Calculated properties

a-SiO2 (4.1 OH/nm²), reaction O-[C3H9Si]* + Ru(EtCp)2 → O-Ru(EtCp)* + [C3H9Si]EtCp (Ru(EtCp)2 = bis(ethylcyclopentadienyl)ruthenium) at a full inhibitor layer of hexamethyldisilazane (bound by SiMe3(NHSiMe3) + H* → SiC3H9* + SiC3H11N; 2.8 per nm²), 1.45 nm² periodic slab, gas held at 10 Pa by transition-state theory on ωB97M-V//r²SCAN+rVV10 (remark: not checked against measurements; from a constrained structure, not a true saddle; one patch of a glass that a learned potential made; the slab has a lower form; with estimated vibrations) -> Arrhenius activation energy of the reaction from the adsorbed state (250 °C) 4.36 eV, log10 of the rate constant of the reaction from the adsorbed state in s⁻¹ (250 °C) -31.0, log10 of the reaction probability per collision (250 °C) -43.1